Simulation summary

AlTi2C [P63/mmc], magnesium diffusion via vacancies, on Al's site, paired with a vacancy of Al by optB86b-vdW on r2SCAN geometries (remark: not checked against measurements; activation energies built on it missed their lab check) → migration barrier within the (001) plane 0.80 eV, maximum saddle-point energy of the dopant-moving jumps, with the lowest dopant–vacancy pair as zero 0.74 eV
CoSi2 [Fm-3m], Re migration by the interstitial mechanism by r2SCAN (remark: not checked against measurements) → migration energy for three-dimensional diffusion 2.99 eV, formation energy of the highest transition state for Re migration, referenced to bulk Re 3.52 eV
diffusion of the pair of substitutional Si and a vacancy on Al sites in bulk L12 Al3Sc by PBEsol (remark: not checked against measurements) → energy barrier for migration 1.06 eV
AlTa2C [P63/mmc], nickel interstitial migration by HSE06 on r2SCAN geometries (remark: not checked against measurements; a hybrid on so coarse a k-mesh is unreliable in a metal) → migration barrier within the (001) plane 1.06 eV
MoP [P-6m2], Pt migration by the vacancy mechanism, on P's site, paired with a vacancy of P by RPBE on r2SCAN geometries (remark: not checked against measurements; activation energies built on it missed their lab check) → migration barrier within the (001) plane 1.61 eV, Em (3D), upper bound 3.41 eV, maximum saddle-point energy of the dopant-moving jumps, with the lowest dopant–vacancy pair as zero 1.32 eV
Ta2N [P-31m], platinum interstitial migration by RPBE on r2SCAN geometries (remark: not checked against measurements) → migration barrier within the (001) plane 1.78 eV, Em (3D), upper bound 3.10 eV, formation energy of the highest transition state for Pt migration, referenced to bulk Pt 7.20 eV
WC [P-6m2], iridium interstitial migration by PBEsol on r2SCAN geometries (remark: not checked against measurements) → migration barrier within the (001) plane 0.52 eV, Em (3D), upper bound 3.72 eV, formation energy of the highest transition state for Ir migration, referenced to bulk Ir 12.27 eV
Mo [Im-3m], lanthanum diffusion via vacancies, on Mo's site, paired with a vacancy of Mo by PBEsol on r2SCAN geometries (remark: not checked against measurements) → migration energy for three-dimensional diffusion 2.24 eV, maximum saddle-point energy of the dopant-moving jumps, with the lowest dopant–vacancy pair as zero 2.24 eV, solute–vacancy binding enthalpy at 0 K (positive when the pair is bound) 1.31 eV
diffusion of the interstitial Al along the (11-21) twin boundary in WC-type TaN by PBEsol (remark: not checked against measurements; some host atoms leave their sites in the lowest form) → [11-2-6] migration barrier 3.87 eV
TiC [Fm-3m], Fe migration by the vacancy mechanism, on Ti's site, paired with a vacancy of Ti by optB86b-vdW on r2SCAN geometries (remark: not checked against measurements; an upper bound; a lower path may be missing; activation energies built on it missed their lab check) → migration energy for three-dimensional diffusion 6.13 eV, maximum saddle-point energy of the dopant-moving jumps, with the lowest dopant–vacancy pair as zero 5.74 eV
diffusion of the interstitial C along the coincidence interface of Si-terminated CoSi2(111) with Si-terminated 3C-SiC(111), matched at 9:13 surface cells, rotated by 13.9°, SiC strained by 1.5% and 1.5% by PBEsol (remark: the same calculation in r2SCAN missed its lab check; an idealized interface) → [-101] migration barrier 2.85 eV, [1-21] migration barrier 2.85 eV
TiRu [Pm-3m], gallium diffusion via vacancies, on Ti's site, paired with a vacancy of Ti by optB86b-vdW on r2SCAN geometries (remark: not checked against measurements; an upper bound; activation energies built on it missed their lab check) → migration energy for three-dimensional diffusion 2.62 eV, maximum saddle-point energy of the dopant-moving jumps, with the lowest dopant–vacancy pair as zero 1.91 eV
α-quartz GeO2 [P3121], tin interstitial migration, path: the lowest for long-range travel along one line, charge +2 by HSE06 (remark: not checked against measurements) → diffusion energy barrier 0.22 eV, migration volume (positive if pressure raises the barrier) -0.7 Å3, strain derivative of the migration barrier for biaxial strain in the (001) plane (tensile positive) 0 meV/%, (∂Em/∂ε)_min over orientations, uniaxial stress along [100], tension positive -66 meV/%, highest change in migration barrier per unit tensile strain over all orientations, uniaxial stress along [100] 33 meV/%
Pd2Si [P-62m], tin interstitial migration by PBEsol on r2SCAN geometries (remark: not checked against measurements; a lower, disordered structure isn't counted) → migration barrier Em (∥ [001]) 2.93 eV, migration energy for three-dimensional diffusion 3.11 eV, formation energy of the highest transition state for Sn migration, referenced to bulk Sn 3.66 eV
RhAl [Pm-3m], Pd migration by the vacancy mechanism, on Rh's site, paired with a vacancy of Rh by RPBE on r2SCAN geometries (remark: not checked against measurements; an upper bound; activation energies built on it missed their lab check) → migration energy for three-dimensional diffusion 3.15 eV, maximum saddle-point energy of the dopant-moving jumps, with the lowest dopant–vacancy pair as zero 2.46 eV
TaC [Fm-3m], rhodium diffusion via vacancies, on C's site, paired with a vacancy of C by optB86b-vdW on r2SCAN geometries (remark: not checked against measurements; activation energies built on it missed their lab check) → migration energy for three-dimensional diffusion 3.03 eV, maximum saddle-point energy of the dopant-moving jumps, with the lowest dopant–vacancy pair as zero 2.21 eV
Ti [P63/mmc], Fe migration by the vacancy mechanism, on Ti's site, paired with a vacancy of Ti by optB86b-vdW on r2SCAN geometries (remark: not checked against measurements; a lower path may be missing) → migration barrier within the (001) plane 0.60 eV, maximum saddle-point energy of the dopant-moving jumps, with the lowest dopant–vacancy pair as zero 0.60 eV
NbSi2 [P6222], copper diffusion via vacancies, on Si's site, paired with a vacancy of Si by optB86b-vdW on r2SCAN geometries (remark: not checked against measurements; activation energies built on it missed their lab check) → migration barrier Em (∥ [001]) 0.76 eV, Em (3D), upper bound 0.94 eV, maximum saddle-point energy of the dopant-moving jumps, with the lowest dopant–vacancy pair as zero 0.76 eV
ZrN [Fm-3m], Ir migration by the vacancy mechanism, on Zr's site, paired with a vacancy of Zr by PBEsol on r2SCAN geometries (remark: not checked against measurements; activation energies built on it missed their lab check) → migration energy for three-dimensional diffusion 2.64 eV, maximum saddle-point energy of the dopant-moving jumps, with the lowest dopant–vacancy pair as zero 2.64 eV
diffusion of the pair of substitutional Cu and a vacancy on Si sites in bulk MnP-type NiSi by PBEsol (remark: not checked against measurements) → energy barrier for migration 1.14 eV
Al3Ni2 [P-3m1], hafnium diffusion via vacancies, on Al's site, paired with a vacancy of Al by r2SCAN (remark: not checked against measurements; an upper bound; activation energies built on it missed their lab check) → migration barrier within the (001) plane 1.32 eV, Em (3D), upper bound 1.63 eV, maximum saddle-point energy of the dopant-moving jumps, with the lowest dopant–vacancy pair as zero 0.53 eV
AlSc [Pm-3m], gold diffusion via vacancies, on Sc's site, paired with a vacancy of Sc by r2SCAN (remark: not checked against measurements; the whole cell distorts, so it may depend on the cell's size; an upper bound; activation energies built on it missed their lab check) → migration energy for three-dimensional diffusion 1.27 eV, maximum saddle-point energy of the dopant-moving jumps, with the lowest dopant–vacancy pair as zero 0.83 eV
Al [Fm-3m], Fe migration by the vacancy mechanism, on Al's site, paired with a vacancy of Al by r2SCAN (remark: not checked against measurements) → migration energy for three-dimensional diffusion 1.32 eV, maximum saddle-point energy of the dopant-moving jumps, with the lowest dopant–vacancy pair as zero 1.32 eV, solute–vacancy binding enthalpy at 0 K (positive when the pair is bound) 0.00 eV
diffusion of the interstitial N along the Σ5 (310)[001] symmetric tilt grain boundary in fluorite NiSi2 by RPBE (remark: not checked against measurements) → [001] migration barrier 1.52 eV, [1-30] migration barrier 1.67 eV, lowest activation energy for migration along the boundary minus that in the bulk 1.20 eV, migration barrier in the easiest direction minus the bulk's, plus the segregation energy -0.59 eV